DFT results

Compound, Case, Functional, Remark, Quadrupole coupling C_Q of ¹⁷O [MHz]
non-crystalline InGaZnO4 formed by cooling at 3 kelvin per picosecond, "O atom (bonded to 1 In and 2 Ga; 2.95 Å from the defect) at an O vacancy holding one H (charge +1; as H on metal; the missing O was bonded to 2 Ga and 2 Zn; nearest metals Zn at 1.6 Å, Zn at 2.2 Å, Ga at 2.3 Å, Ga at 2.6 Å and Ga at 3.5 Å)", HSE06 on r2SCAN geometries, such values missed their lab check; a learned potential made the glass, 5.93